Calculated properties

tetragonal BaSbY (No. 139), in the unit cell of BaYBi by HSE06 -> DOS within ~0.2 eV of EF 0.858 states/eV per atom
rhombohedral IrO₃ (No. 167), +2% (112̄0) biaxial strain by LDA -> DOS within ~0.2 eV of EF 0.523 states/eV per atom
tetragonal Co₅MgV₄ (No. 123) by MS0 -> DOS within ~0.2 eV of EF 0.469 states/eV per atom, spin polarization near the Fermi level 59.53 %, largest on-site spin moment 1.493 μB
tetragonal AgCu (No. 123), -2.25% [110] uniaxial strain by r²SCAN+D3(BJ) -> DOS within ~0.2 eV of EF 0.275 states/eV per atom, mean Fermi speed 10.51 10⁵ m/s
Pt2Si3 (P-3m1) by HSE06 -> DOS within ~0.2 eV of EF 0.356 states/eV per atom
orthorhombic Al₂CuIr (No. 67), at 6 gigapascals by HSE06 -> DOS within ~0.2 eV of EF 0.047 states/eV per atom
orthorhombic Ag₃AlCuTi (No. 38) by WC -> DOS within ~0.2 eV of EF 0.369 states/eV per atom
Sr6AgIn (I4/mmm), +1.5% uniaxial strain along [110] by r²SCAN -> DOS within ~0.2 eV of EF 0.947 states/eV per atom, energy relative to the unstrained structure 0.491 meV per atom, uniaxial stress (+ tensile, − compressive) 0.354 GPa
orthorhombic Ge₃SSe₂ (No. 38), -0.8% (001) biaxial strain by HSE06 -> DOS within ~0.2 eV of EF 0.047 states/eV per atom
B2 AlRh, -2% (110) biaxial strain by HSE06 -> DOS within ~0.2 eV of EF 0.165 states/eV per atom, mean Fermi speed 8.381 10⁵ m/s
trigonal Mo₂NbSe₄Te₂ (No. 156) by TASK -> DOS within ~0.2 eV of EF 0.434 states/eV per atom
AgCu5 (P2/m) by PBEsol -> DOS within ~0.2 eV of EF 0.281 states/eV per atom, Voigt–Reuss–Hill shear modulus 48.10 GPa, polycrystalline Young's modulus (Hill) 130.9 GPa, VRH Poisson's ratio 0.360, longitudinal acoustic velocity (polycrystalline average) 4.796 km s⁻¹, polycrystalline shear wave velocity 2.241 km s⁻¹
CsCl-type CoSi, +0.5% [111] uniaxial strain by PBEsol+SOC -> DOS within ~0.2 eV of EF 0.901 states/eV per atom, largest on-site spin moment 0.475 μB, largest absolute orbital contribution to an atom's magnetic moment 0.012 μB
tetragonal NbPd₄Pt₂Zr (No. 123) by HSE06 -> DOS within ~0.2 eV of EF 0.406 states/eV per atom
PbGe3 (I-42d), on the lattice of SnGe3 by PBEsol -> DOS within ~0.2 eV of EF 0.069 states/eV per atom
CaLaSeS (P4mm) by HISS -> DOS within ~0.2 eV of EF 0.256 states/eV per atom
orthorhombic Al₂GaIr₂PdTi₃ (No. 38) by LAK -> DOS within ~0.2 eV of EF 0.231 states/eV per atom
cubic GaMnPd₂ (No. 225) by TM -> DOS within ~0.2 eV of EF 0.475 states/eV per atom, mean Fermi speed 6.592 10⁵ m/s, spin polarization near the Fermi level -19.56 %, largest on-site spin moment 3.836 μB
tetragonal TlY₂Zn₂ (No. 127) by r²SCAN+rVV10 (remark: doubtful) -> DOS within ~0.2 eV of EF 0.584 states/eV per atom
cubic Ag₂AlY (No. 225) by OFR2 -> DOS within ~0.2 eV of EF 0.363 states/eV per atom, mean Fermi speed 6.901 10⁵ m/s
CaF2-type FeSi₂, +0.5% (111) biaxial strain by WC -> DOS within ~0.2 eV of EF 0.865 states/eV per atom, mean Fermi speed 4.082 10⁵ m/s
rhombohedral Co₃GaMg₂ (No. 166) by PBEsol -> DOS within ~0.2 eV of EF 0.899 states/eV per atom, spin polarization near the Fermi level -52.38 %, Voigt–Reuss–Hill shear modulus 62.85 GPa, polycrystalline Young's modulus (Hill) 161.4 GPa, C11 219.7 GPa, C12 96.06 GPa
ScPTe (P4/nmm) by LDA -> DOS within ~0.2 eV of EF 0.382 states/eV per atom
orthorhombic PbTe₂Zn (No. 38) by r²SCAN+rVV10 -> DOS within ~0.2 eV of EF 0.435 states/eV per atom
hexagonal Pd₂Si, -1.5% [112̄0] uniaxial strain by HSE06 -> DOS within ~0.2 eV of EF 0.165 states/eV per atom, energy relative to the unstrained structure 1.123 meV per atom, uniaxial stress (+ tensile, − compressive) -1.702 GPa
MoVS3Se (Pm), on the lattice of HfVS3Se by rVV10 -> DOS within ~0.2 eV of EF 0.701 states/eV per atom
monoclinic Co₂Ga₃Mg₂ (No. 12), +2% (001) biaxial strain by LDA -> DOS within ~0.2 eV of EF 0.598 states/eV per atom
monoclinic AgPd (No. 11), in the unit cell of AuAg by r²SCAN -> DOS within ~0.2 eV of EF 0.450 states/eV per atom, mean Fermi speed 5.779 10⁵ m/s, Voigt–Reuss–Hill shear modulus 27.42 GPa, polycrystalline Young's modulus (Hill) 74.21 GPa, VRH Poisson's ratio 0.353, longitudinal acoustic velocity (polycrystalline average) 3.438 km s⁻¹
TaWAl6 (C2/m) by PBEsol -> DOS within ~0.2 eV of EF 0.410 states/eV per atom
orthorhombic F₆NO₂Pt (No. 65), -0.8% [010] uniaxial strain by rev-vdW-DF2 -> DOS within ~0.2 eV of EF 0.707 states/eV per atom, spin polarization near the Fermi level -71.46 %, largest on-site spin moment 0.454 μB, energy relative to the unstrained structure 0.187 meV per atom, uniaxial stress (+ tensile, − compressive) -0.288 GPa
hexagonal OZr by PBEsol -> DOS within ~0.2 eV of EF 0.053 states/eV per atom, Voigt–Reuss–Hill shear modulus 124.2 GPa, polycrystalline Young's modulus (Hill) 312.3 GPa, C11 357.0 GPa, C12 109.1 GPa, C13 158.8 GPa
CO2 (Fm-3m) by TM -> DOS within ~0.2 eV of EF 0.684 states/eV per atom, mean Fermi speed 4.014 10⁵ m/s